formula  space group  case  theory  calculated E_gap [eV]  measured
Ta2VO6  P-31m, No. 162  (11-20) surface plane, d_slab = 5.2 Å  HSE12s  1.0  -
D019 Ti3Sn  -  (10-11) surface plane, d_slab = 6.9 Å  HISS  0.0  -
Co4PtNi3  R3m, No. 160  (11-20) surface plane, d_slab = 3.8 Å  r2SCAN  0.0  -
In2S3 (indium sulfide)  Imm2, No. 44  -  HISS  2.4  In2S3 (β, I41/amd): band gap = 2.0 eV (direct)